Relaxed structures from a DFT study of interstitial H near the interface of orthorhombic Hf0.5Zr0.5O2(100) on amorphous SiO2

They can include metastable forms and reference structures, such as a clean host or a free molecule. Learned potentials proposed many of the starting structures, and made any amorphous part.

A periodic cell (HHf25O174Si37Zr25, charge -1), relaxed in HSE06:
262
Lattice="11.3069 0 0 0.0483 11.343 0 0 0 25.8547" pbc="T T T"
O 9.696 7.984 0.03
O 11.214 10.248 0.055
O 6.754 1.055 0.158
O 2.896 6.001 0.169
O 4.964 7.642 0.245
O 9.322 1.865 0.25
O 0.356 6.785 0.329
O 7.275 8.847 0.261
O 4.923 4.142 0.394
O 2.461 10.925 0.385
Zr 9.119 4.119 0.946
Zr 2.415 1.832 0.967
Hf 1.104 4.974 0.966
Hf 3.567 9.304 1.09
Zr 11.298 8.593 1.22
Zr 4.657 5.833 1.315
Zr 6.841 10.692 1.291
Hf 10.462 0.601 1.44
Hf 5.92 2.779 1.352
Hf 8.231 7.396 1.413
O 8.795 10.746 1.748
O 4.247 1.62 1.786
O 10.913 3.701 1.833
O 6.598 6.206 1.871
O 1.863 8.46 1.893
O 7.688 3.325 2.414
O 2.014 3.405 2.434
O 5.323 10.088 2.414
O 0.932 1.089 2.46
O 8.891 5.608 2.581
O 9.907 7.929 2.573
O 6.476 1.023 2.736
O 3.196 5.584 2.655
O 4.153 7.917 2.671
O 11.026 10.233 2.695
O 0.703 6.146 2.93
O 5.291 4.055 2.982
O 7.488 8.693 2.96
O 3.018 10.744 3.027
O 9.788 1.631 3.092
Zr 4.599 0.511 3.627
Zr 0.252 2.849 3.621
Zr 2.421 7.327 3.63
Zr 7.061 5.117 3.655
Zr 9.268 9.693 3.741
Hf 7.949 1.81 4.023
Hf 3.429 4.079 4.019
Hf 10.305 6.298 4.025
Hf 5.653 8.592 3.977
Hf 1.259 10.881 3.993
O 3.512 1.993 4.459
O 10.341 4.243 4.511
O 5.835 6.535 4.465
O 1.26 8.798 4.502
O 8.101 11.104 4.524
O 0.51 1.284 5.027
O 7.297 3.557 5.043
O 5.063 10.346 5.031
O 2.758 5.816 5.112
O 9.571 8.094 5.06
O 1.679 3.554 5.209
O 8.476 5.822 5.215
O 6.191 1.291 5.327
O 3.954 8.079 5.268
O 10.724 10.375 5.273
O 9.175 2.024 5.738
O 4.688 4.264 5.698
O 0.195 6.539 5.702
O 6.97 8.825 5.662
O 2.476 11.094 5.712
Zr 2.298 1.808 6.289
Zr 9.101 4.08 6.304
Zr 4.567 6.347 6.291
Zr 0.079 8.633 6.286
Zr 6.843 10.89 6.301
Hf 10.36 0.631 6.625
Hf 8.122 7.427 6.6
Hf 3.638 9.681 6.629
Hf 5.844 2.874 6.664
Hf 1.363 5.137 6.655
O 6.419 6.246 7.099
O 1.92 8.559 7.13
O 4.123 1.746 7.183
O 10.939 3.996 7.151
O 8.674 10.831 7.166
O 0.824 1.145 7.6
O 9.897 7.957 7.639
O 7.612 3.439 7.699
O 3.139 5.67 7.677
O 5.396 10.237 7.652
O 8.765 5.697 7.834
O 11.04 10.226 7.833
O 1.99 3.4 7.891
O 4.26 7.983 7.868
O 6.5 1.162 7.964
O 0.754 6.271 8.327
O 7.514 8.571 8.311
O 9.755 1.76 8.383
O 5.229 3.968 8.402
O 3.056 10.828 8.373
Zr 0.178 2.883 8.934
Zr 6.923 5.231 8.907
Zr 2.499 7.421 8.9
Zr 9.229 9.725 8.88
Zr 4.715 0.664 8.985
Hf 10.22 6.401 9.197
Hf 1.225 10.841 9.202
Hf 7.922 1.929 9.334
Hf 5.692 8.709 9.289
Hf 3.41 4.036 9.357
O 5.691 6.618 9.675
O 1.218 8.766 9.658
O 10.263 4.345 9.79
O 8.299 11.276 9.943
O 3.498 1.987 10.001
O 0.589 1.233 10.123
O 2.739 5.821 10.249
O 9.603 8.14 10.225
O 5.147 10.473 10.237
O 7.281 3.716 10.382
O 8.39 5.986 10.386
O 10.706 10.35 10.357
O 1.53 3.561 10.511
O 3.884 8.216 10.55
O 6.178 1.455 10.597
O 7.013 8.962 10.92
O 4.649 4.315 11.046
O 11.331 6.505 11.022
O 9.133 2.208 11.082
O 2.231 10.883 11.137
Zr 0.132 8.63 11.448
Zr 9.008 4.296 11.461
Zr 4.43 6.425 11.459
Hf 9.955 0.393 11.632
Zr 2.093 1.673 11.599
Zr 6.72 10.97 11.661
Hf 8.226 7.575 11.828
Hf 1.217 5.147 11.942
Hf 5.901 3.063 12.108
O 6.372 6.402 12.147
O 1.812 8.304 12.315
Hf 3.32 9.58 12.323
O 10.789 3.979 12.533
O 0.205 1.473 12.602
O 8.438 11.069 12.557
O 2.962 5.902 12.818
O 3.481 0.975 12.941
O 9.892 8.18 12.886
O 10.951 10.33 12.924
O 2.119 3.339 12.987
O 8.773 5.835 12.968
O 6.103 1.267 13.101
O 5.177 10.4 13.082
O 7.454 3.85 13.203
O 4.615 7.76 13.193
Si 10.822 2.653 13.469
O 7.29 8.309 13.515
O 4.649 3.445 13.612
Si 6.104 7.265 13.562
H 9.422 2.215 13.662
Si 4.804 0.525 13.762
O 0.773 5.854 13.806
Si 10.332 9.291 14.006
Si 7.817 5.188 14.126
Si 3.168 3.516 14.243
O 2.716 9.877 14.216
Si 2.255 6.131 14.331
O 6.507 6.058 14.613
O 0.299 8.765 14.833
O 0.172 2.765 14.914
O 2.913 4.875 15.102
O 9.201 9.607 15.121
O 2.503 7.442 15.222
Si 1.871 8.938 15.2
O 4.799 0.695 15.389
O 2.911 2.378 15.39
O 8.717 5.008 15.462
O 0.431 0.33 16.033
Si 11.257 1.854 16.216
Si 4.125 1.877 16.309
O 9.656 1.764 16.51
O 5.114 3.16 16.529
O 9.546 7.363 16.457
Si 9.228 8.951 16.613
Si 9.432 5.774 16.711
O 1.776 9.539 16.729
O 10.822 5.01 17.054
Si 0.556 10.505 17.169
O 7.545 3.051 17.341
O 0.665 2.668 17.414
O 7.799 9.142 17.41
O 10.445 9.712 17.387
O 3.673 1.45 17.825
Si 8.806 2.191 17.809
Si 6.081 3.557 17.752
Si 11.133 3.84 18.145
O 8.648 5.578 18.096
O 6.126 5.131 18.164
O 0.83 11.329 18.541
O 8.279 0.883 18.584
O 9.789 3.111 18.72
Si 7.096 8.92 18.877
O 5.591 2.713 19.042
Si 7.359 5.812 19
O 5.484 9.06 19.178
Si 4.244 1.859 19.3
O 7.328 7.387 19.285
O 0.676 4.385 19.373
O 1.345 6.92 19.723
O 7.801 9.982 19.873
Si 8.491 0.07 19.956
Si 0.327 10.937 20.02
O 4.639 0.524 20.098
O 0.584 9.365 20.092
O 10.085 11.198 20.239
O 3.318 2.687 20.364
O 7.494 5.088 20.432
Si 1.199 5.463 20.409
O 3.119 8.764 20.443
Si 1.594 8.253 20.605
Si 4.727 8.818 20.612
O 2.657 5.102 20.96
O 1.03 0.429 21.159
O 7.95 0.96 21.169
O 5.108 4.36 21.224
Si 3.596 3.9 21.435
O 5.216 7.472 21.368
Si 4.691 0.187 21.683
Si 6.609 4.64 21.702
O 0.21 5.56 21.689
O 5.124 9.973 21.68
O 1.109 7.965 22.128
O 7.262 3.292 22.278
O 3.287 0.409 22.394
Si 7.247 1.692 22.392
O 5.744 1.116 22.477
Si 1.716 0.642 22.588
O 6.522 5.794 22.836
Si 0.482 6.651 22.86
Si 5.483 7.038 22.907
O 3.39 3.64 23.026
O 1.409 2.119 23.171
O 4.112 6.682 23.664
O 10.427 6.794 23.707
O 1.249 10.91 23.693
O 8.072 1.383 23.756
O 6.18 8.234 23.766
O 1.642 6.228 23.878
Si 2.522 2.842 24.147
Si 2.858 6.95 24.688
O 3.319 1.733 24.986
O 2.696 8.476 25.18
Si 7.939 1.89 25.266
Si 10.208 6.448 25.293
Si 5.889 8.677 25.276
Si 1.154 11.089 25.281
O 1.88 3.578 25.497
O 10.696 4.805 25.537
O 7.461 3.392 25.63
O 5.219 10.1 25.66
O 0.599 1.211 25.792
O 8.657 5.897 25.829

A periodic cell (HHf50O348Si74Zr50, charge +1), relaxed in HSE06:
523
Lattice="11.3553 11.343 0 -11.2586 11.343 0 0 0 25.8547" pbc="T T T"
O -1.615 7.979 0.019
O -1.568 19.321 0.027
O -0.103 10.251 0.067
O -0.054 21.593 0.058
O 2.885 5.996 0.162
O -6.349 7.646 0.239
O 4.959 7.644 0.239
O -4.51 12.404 0.186
O 6.791 12.405 0.185
O 2.931 17.341 0.164
O 0.349 6.778 0.321
O -4.036 8.844 0.259
O 7.271 8.843 0.265
O -1.943 13.228 0.297
O 9.36 13.225 0.286
O 0.396 18.118 0.331
O -8.853 10.919 0.381
O 2.455 10.918 0.389
O -6.355 15.473 0.415
O 4.949 15.476 0.416
Hf 1.097 4.968 0.949
Zr -2.19 4.119 0.952
Zr -8.843 13.171 0.955
Zr 2.462 13.172 0.966
Zr -2.141 15.461 0.963
Hf 1.146 16.311 0.961
Hf -7.748 9.288 1.056
Hf 3.561 9.283 1.053
Zr -0.013 8.585 1.209
Zr 0.034 19.932 1.21
Zr 4.65 5.837 1.301
Zr -4.472 10.684 1.286
Zr 6.832 10.686 1.288
Zr 4.694 17.183 1.303
Hf -3.079 7.392 1.401
Hf 10.51 11.941 1.439
Hf -5.341 14.121 1.371
Hf 5.963 14.123 1.37
Hf -3.031 18.737 1.411
Hf -0.797 11.941 1.45
O -0.395 3.709 1.846
O -2.515 10.746 1.76
O 8.79 10.744 1.759
O -7.015 12.957 1.791
O 4.289 12.961 1.8
O -4.718 6.205 1.878
O 1.86 8.46 1.894
O -0.348 15.055 1.862
O -4.668 17.546 1.882
O 1.906 19.802 1.896
O 2.018 3.405 2.445
O -5.99 10.09 2.408
O 5.316 10.095 2.415
O -3.569 14.668 2.442
O 7.736 14.67 2.436
O 0.928 1.089 2.462
O 0.975 12.434 2.478
O 2.064 14.746 2.456
O -2.419 5.608 2.588
O -1.405 7.928 2.564
O -2.373 16.952 2.604
O -1.355 19.271 2.573
O 3.205 5.59 2.66
O -7.154 7.915 2.661
O 4.156 7.921 2.664
O -0.28 10.228 2.706
O 3.249 16.927 2.662
O -0.232 21.571 2.697
O -4.781 12.366 2.758
O 6.524 12.367 2.754
O 0.708 6.155 2.937
O -3.821 8.697 2.958
O 7.485 8.694 2.967
O -8.294 10.748 3.037
O -5.965 15.39 3.009
O 5.341 15.388 3.011
O 0.753 17.495 2.95
O -1.515 1.629 3.107
O 3.012 10.754 3.056
O -1.465 12.972 3.122
Zr 0.255 2.847 3.613
Zr 2.42 7.331 3.616
Zr -6.67 11.852 3.614
Zr 4.64 11.857 3.622
Zr 0.304 14.191 3.628
Zr 2.467 18.669 3.617
Zr -4.248 5.115 3.651
Zr -2.042 9.692 3.725
Zr 9.264 9.695 3.727
Zr -4.202 16.46 3.657
Hf 3.425 4.082 4.014
Hf -0.999 6.298 4.014
Hf -5.658 8.59 3.956
Hf 5.648 8.598 3.966
Hf -10.053 10.881 3.984
Hf 1.254 10.885 3.998
Hf -3.307 13.155 4.029
Hf 7.999 13.156 4.022
Hf 3.476 15.422 4.023
Hf -0.955 17.643 4.027
O -0.957 4.245 4.524
O -5.469 6.538 4.479
O 5.838 6.543 4.484
O 1.257 8.8 4.513
O -3.195 11.105 4.536
O 8.107 11.106 4.538
O -7.739 13.34 4.472
O 3.557 13.337 4.484
O -0.911 15.587 4.543
O 1.308 20.139 4.514
O 0.516 1.284 5.029
O -6.235 10.342 5.024
O 5.069 10.35 5.037
O 2.761 5.822 5.122
O -1.727 8.094 5.053
O 0.559 12.63 5.057
O -3.954 14.903 5.062
O 7.352 14.904 5.061
O 2.806 17.161 5.125
O -1.684 19.439 5.065
O 1.685 3.553 5.23
O -2.828 5.824 5.218
O 1.731 14.897 5.244
O -2.782 17.168 5.238
O -7.352 8.08 5.265
O 3.952 8.087 5.266
O -0.587 10.383 5.295
O 6.249 12.639 5.347
O -0.538 21.722 5.276
O -5.054 12.634 5.352
O 0.193 6.537 5.715
O -4.326 8.828 5.657
O 6.971 8.827 5.675
O -8.825 11.096 5.716
O 2.469 11.1 5.736
O -6.567 15.618 5.711
O 4.741 15.613 5.717
O 0.237 17.879 5.729
O -2.08 13.37 5.785
O 9.23 13.374 5.755
Zr -2.194 4.082 6.293
Zr 4.581 6.354 6.275
Zr 0.08 8.628 6.275
Zr -4.446 10.876 6.274
Zr 6.859 10.891 6.289
Zr -8.952 13.146 6.277
Zr 2.358 13.148 6.295
Zr -2.148 15.427 6.305
Zr 4.629 17.688 6.279
Zr 0.125 19.976 6.271
Hf -3.179 7.425 6.579
Hf -7.655 9.679 6.602
Hf 3.649 9.687 6.613
Hf -0.888 11.972 6.628
Hf 10.416 11.978 6.609
Hf -5.412 14.232 6.647
Hf -3.137 18.775 6.597
Hf 1.369 5.14 6.651
Hf 5.911 14.226 6.662
Hf 1.416 16.485 6.66
O -4.878 6.25 7.112
O 1.926 8.572 7.135
O -4.829 17.588 7.122
O 1.971 19.914 7.14
O -0.359 3.999 7.172
O -2.631 10.863 7.188
O 8.679 10.853 7.182
O -7.13 13.104 7.191
O 4.183 13.102 7.195
O -0.317 15.34 7.2
O 0.828 1.14 7.593
O -1.415 7.961 7.631
O -5.903 10.247 7.643
O 0.866 12.499 7.643
O -1.363 19.301 7.65
O 3.155 5.666 7.691
O 5.401 10.253 7.659
O -3.646 14.784 7.708
O 7.676 14.788 7.719
O 3.195 17.019 7.697
O -2.533 5.696 7.833
O -0.224 21.568 7.83
O 1.99 3.406 7.935
O -7.033 7.994 7.866
O 4.279 7.993 7.863
O -0.279 10.232 7.855
O 2.042 14.753 7.938
O -2.487 17.035 7.866
O -4.757 12.522 7.984
O 6.571 12.517 7.988
O 0.769 6.288 8.334
O -3.785 8.586 8.303
O 7.525 8.593 8.323
O -1.529 1.771 8.421
O -8.235 10.83 8.373
O 3.06 10.838 8.38
O -6.002 15.314 8.425
O 5.297 15.322 8.419
O 0.807 17.615 8.358
O -1.5 13.143 8.506
Zr 0.182 2.889 8.943
Zr -4.362 5.229 8.907
Zr 2.515 7.441 8.868
Zr -2.106 9.739 8.892
Zr 9.225 9.756 8.886
Zr -4.321 16.571 8.914
Zr 2.554 18.793 8.88
Zr -6.542 11.985 8.956
Zr 4.793 11.996 8.959
Zr 0.238 14.251 8.957
Hf -10.088 10.835 9.147
Hf -1.092 6.41 9.158
Hf 1.219 10.841 9.166
Hf -1.045 17.78 9.183
Hf 3.425 4.055 9.336
Hf -5.599 8.722 9.272
Hf 5.706 8.731 9.282
Hf -3.385 13.264 9.293
Hf 3.481 15.407 9.341
Hf 7.985 13.287 9.35
O -5.589 6.632 9.681
O 5.719 6.633 9.686
O 1.245 8.787 9.655
O 1.266 20.125 9.66
O -0.987 4.357 9.82
O -3.021 11.303 9.926
O -0.972 15.671 9.879
O 8.307 11.301 9.975
O -7.706 13.332 9.992
O 3.571 13.327 9.979
O 0.655 1.232 10.101
O -1.686 8.139 10.211
O -6.106 10.489 10.237
O 0.596 12.564 10.184
O -1.641 19.525 10.231
O 2.748 5.845 10.255
O 5.166 10.49 10.25
O 2.787 17.193 10.26
O -2.882 5.976 10.392
O -0.576 10.328 10.388
O -3.876 15.052 10.418
O 7.36 15.066 10.412
O -2.846 17.371 10.421
O -0.532 21.742 10.367
O -7.397 8.225 10.538
O 3.907 8.224 10.535
O 1.629 3.557 10.626
O -5.041 12.828 10.645
O 6.241 12.823 10.632
O 1.657 14.902 10.625
O -4.232 8.993 10.907
O 7.028 9.002 10.932
O 0.029 6.542 10.999
O -6.569 15.681 11.032
O 4.715 15.671 11.045
O 0.042 17.901 11.028
O -2.142 2.231 11.149
O -9.013 10.87 11.118
O 2.271 10.889 11.133
Zr 4.468 6.438 11.437
Zr 0.158 8.605 11.43
Zr 4.519 17.775 11.44
Zr -2.251 4.293 11.495
Zr -9.068 12.909 11.514
Zr 2.255 12.934 11.522
O -2.18 13.54 11.479
Zr -2.213 15.757 11.545
Zr 0.184 20.03 11.452
Zr -4.523 10.972 11.66
Zr 6.742 11.006 11.68
Hf -1.062 11.7 11.724
Hf 10.039 11.775 11.67
Hf -3.057 7.569 11.81
Hf -3.029 18.976 11.837
Hf 1.264 5.267 11.857
Hf 1.302 16.636 11.86
O -4.908 6.421 12.143
Hf -5.368 14.432 12.109
Hf 5.967 14.425 12.112
O 6.394 6.43 12.159
H -2.801 13.251 12.169
O 1.848 8.238 12.276
Hf -7.937 9.527 12.316
Hf 3.367 9.524 12.309
O 1.88 19.611 12.279
O -0.425 4.012 12.514
O -2.78 11.227 12.537
O -0.384 15.36 12.528
O 0.287 1.505 12.596
O 8.46 11.137 12.589
O 0.393 12.857 12.675
O 3.039 5.825 12.835
O 3.073 17.203 12.833
O -1.404 8.208 12.864
O -7.74 12.389 12.945
O -1.366 19.572 12.883
O -0.284 21.706 12.945
O -2.51 5.838 12.983
O -0.291 10.325 12.989
O 3.534 12.406 12.968
O -2.477 17.224 13.022
O -6.109 10.439 13.06
O 5.157 10.444 13.079
O 6.146 12.649 13.141
O -5.121 12.656 13.138
O -6.669 7.792 13.163
O 4.62 7.794 13.161
O -3.797 15.223 13.215
O 7.511 15.199 13.225
O 1.903 3.297 13.274
O 1.962 14.691 13.279
Si 0.29 2.886 13.411
Si 0.359 14.268 13.447
O -4 8.346 13.487
O 7.281 8.351 13.528
Si -5.178 7.295 13.552
Si 6.106 7.298 13.566
O -6.715 14.797 13.577
O 4.604 14.814 13.58
O 0.828 5.877 13.765
Si -6.425 11.892 13.768
Si 4.848 11.898 13.786
O 0.87 17.228 13.775
Si -0.951 9.252 14.039
Si -0.915 20.66 14.027
Si -3.479 5.2 14.142
O -8.588 9.9 14.168
O 2.697 9.878 14.159
Si -3.456 16.559 14.165
Si 2.302 6.142 14.322
Si 2.344 17.512 14.324
Si 3.173 3.527 14.39
Si 3.24 14.906 14.394
O -4.793 6.088 14.602
O -4.78 17.427 14.617
O 0.325 8.688 14.823
O 0.369 20.099 14.811
O -0.267 2.684 14.861
O -0.211 14.058 14.891
O -2.086 9.59 15.133
O 9.213 9.617 15.141
O 2.9 4.903 15.178
O 2.57 7.462 15.188
Si 1.891 8.938 15.18
O 2.969 16.284 15.179
O 2.599 18.832 15.188
Si 1.935 20.315 15.178
O -6.471 12.039 15.393
O 4.802 12.045 15.409
O -2.612 5.016 15.486
O -8.379 13.704 15.473
O 2.921 13.742 15.475
O -2.583 16.362 15.498
O -10.91 11.647 15.987
O 0.415 11.654 15.991
Si -0.253 1.779 16.198
Si -0.191 13.127 16.214
Si -7.139 13.181 16.366
Si 4.148 13.201 16.375
O -1.782 7.363 16.472
O -6.191 14.503 16.537
O 5.11 14.51 16.546
O -1.734 18.71 16.459
Si -2.081 8.951 16.643
O -1.745 12.935 16.604
O 9.549 12.942 16.594
Si -2.036 20.299 16.637
Si -1.901 5.778 16.741
O -9.51 9.583 16.693
O 1.796 9.568 16.686
Si -1.853 17.128 16.743
O -0.51 5.017 17.062
O -0.464 16.357 17.058
Si 0.564 10.507 17.153
Si 0.601 21.852 17.155
O 0.54 2.644 17.306
O 0.594 13.987 17.329
O -3.762 14.414 17.333
O 7.539 14.415 17.347
O -3.503 9.16 17.438
O 7.8 9.153 17.437
O -0.838 9.694 17.387
O -0.793 21.03 17.396
Si -5.219 14.926 17.759
Si 6.081 14.929 17.77
O -7.569 12.737 17.868
O 3.71 12.759 17.874
Si -2.558 13.513 17.871
Si 8.748 13.513 17.87
Si -0.224 3.814 18.124
O -2.687 5.57 18.117
Si -0.18 15.163 18.131
O -2.63 16.924 18.125
O -5.163 16.501 18.154
O 6.135 16.504 18.164
O -10.451 11.339 18.513
O 0.874 11.327 18.514
O -1.568 3.095 18.709
O -3.162 12.28 18.7
O 8.153 12.273 18.697
O -1.525 14.443 18.712
Si -4.222 8.919 18.905
Si 7.083 8.918 18.903
Si -3.979 5.813 19.018
Si -3.929 17.156 19.018
O -5.703 14.091 19.051
O 5.593 14.091 19.058
O -5.835 9.059 19.192
O 5.47 9.061 19.189
O 0.664 4.324 19.341
O -3.988 7.385 19.3
O 7.31 7.383 19.304
Si -7.007 13.188 19.342
Si 4.283 13.195 19.348
O 0.704 15.678 19.349
O 1.285 6.887 19.692
O 1.334 18.235 19.698
O -3.51 9.958 19.916
O 7.796 9.956 19.914
Si 0.327 10.932 19.985
Si -2.797 11.4 19.999
Si 8.508 11.397 20
Si 0.372 22.28 19.986
O 0.571 9.358 20.062
O -1.226 11.225 20.104
O 10.078 11.222 20.127
O -6.556 11.876 20.14
O 4.727 11.875 20.137
O 0.626 20.707 20.058
O -3.853 5.065 20.435
Si 1.166 5.425 20.377
O -8.212 8.707 20.422
O 3.094 8.706 20.415
O -7.965 13.999 20.382
O 3.332 14.004 20.396
O -3.801 16.404 20.433
Si 1.21 16.776 20.386
Si 1.558 8.22 20.572
Si -6.609 8.789 20.615
Si 4.697 8.79 20.612
Si 1.606 19.568 20.577
O 2.633 5.084 20.922
O 2.675 16.432 20.934
O -10.255 11.756 21.152
O 1.044 11.751 21.159
O -6.18 15.685 21.235
O 5.121 15.69 21.242
O -3.252 12.219 21.288
O 8.04 12.22 21.281
Si 3.564 3.891 21.432
O -6.098 7.445 21.363
O 5.208 7.448 21.363
Si 3.607 15.239 21.443
O 0.192 5.516 21.672
O -6.244 9.937 21.701
O 5.06 9.938 21.698
Si -6.569 11.505 21.72
Si 4.728 11.506 21.717
Si -4.676 15.95 21.709
Si 6.628 15.953 21.711
O 0.233 16.868 21.677
O 1.07 7.936 22.094
O 1.111 19.287 22.098
O -4.028 14.592 22.27
O 7.275 14.594 22.27
O -7.988 11.767 22.386
O 3.311 11.76 22.392
Si -4.011 12.998 22.442
Si 7.286 12.999 22.437
O -5.501 12.392 22.544
O 5.793 12.399 22.537
Si -9.562 11.976 22.577
Si 1.738 11.974 22.583
O -4.802 5.764 22.847
Si 0.46 6.619 22.834
O -4.752 17.106 22.843
Si 0.503 17.969 22.84
Si -5.83 7.017 22.903
Si 5.479 7.017 22.901
O 3.348 3.65 23.025
O 3.392 14.996 23.037
O 1.381 2.105 23.171
O 1.427 13.447 23.178
O 4.105 6.675 23.664
O -0.896 6.765 23.693
O -10.066 10.9 23.689
O 1.234 10.901 23.698
O 4.15 18.02 23.665
O -0.85 18.109 23.703
O -5.125 8.213 23.76
O 6.185 8.211 23.761
O -3.172 12.739 23.805
O 8.123 12.734 23.801
O 1.625 6.217 23.862
O 1.67 17.566 23.864
Si 2.493 2.834 24.137
Si 2.538 14.177 24.147
Si 2.841 6.935 24.67
Si 2.887 18.281 24.672
O -7.958 13.075 24.98
O 3.346 13.074 24.989
O 2.682 8.462 25.174
O 2.727 19.807 25.176
Si -1.108 6.44 25.281
Si -5.417 8.673 25.261
Si 5.893 8.67 25.263
Si -10.162 11.086 25.273
Si 1.145 11.087 25.283
Si -3.322 13.243 25.304
Si 7.978 13.242 25.298
Si -1.06 17.781 25.291
O 1.863 3.569 25.497
O -0.621 4.796 25.539
O 1.909 14.912 25.508
O -0.571 16.137 25.549
O -6.087 10.096 25.648
O 5.221 10.093 25.65
O -3.81 14.743 25.666
O 7.493 14.742 25.661
O 0.592 1.207 25.795
O -2.657 5.893 25.832
O 0.641 12.55 25.808
O -2.607 17.235 25.844
